First-principles data

Task: estimate the DFT-LDA result for indium substituting for gallium (In_{Ga}) in rhombohedral GaAu₂PdSc₄ [#166] (substituted fraction x = 1/4) (remark: doubtful: it includes the strain energy of another functional's geometry).
Answer: substitution energy 0.37 eV

Q: What does optB86b-vdW+SOC give for a (10-11)-oriented rhombohedral Al₄Co₃ surface [#166] (3.4 Å thick layer)?
A: The density of states within about 0.2 eV of the Fermi level is 0.865 states/eV per atom, the largest spin moment on one atom is 0.806 μB and the largest orbital moment on one atom, in size is 0.063 μB.

Q: What does DFT-LDA give for a neutral silver-site vacancy (V_{Ag}) in cubic Zn₂AgSc [#225] (32-atom supercell, referenced to the pure elements) (remark: doubtful: it includes the strain energy of another functional's geometry)?
A: The formation energy is 2.23 eV.

Task: estimate the HSE06+D3(BJ) result for phosphorus substituting for selenium (P_{Se}) (site 3 of 3) in trigonal Sn₂Hf₃S₇Se₃ [#156] (substituted fraction x = 1/9) (remark: doubtful).
Answer: calculated widest gap near the Fermi level 0.755 eV

Task: estimate the AM05 result for Hf substituting for In (10-fold site) in tetragonal InTe [I4/mcm] (1 in 16) (remark: doubtful: it includes the strain energy of another functional's geometry).
Answer: substitution energy 0.56 eV

Task: estimate the PET-OMat-S (machine-learned potential) result for monoclinic ZnPdAgCa₂ [#15].
Answer: bulk modulus 50 GPa

Task: estimate the hybrid DFT (HSE06) result for a neutral rhodium antisite on the yttrium site (Rh_{Y}) (9-fold site) in orthorhombic PdRh₂Y₅ [#69] (32-atom supercell, referenced to the pure elements) (remark: doubtful: it includes the strain energy of another functional's geometry).
Answer: formation energy 0.22 eV

Task: estimate the DFT (r2SCAN) result for a (001)-oriented monoclinic Zn₃NiPt surface [#15] (6.4 Å thick layer).
Answer: work function 4.81 eV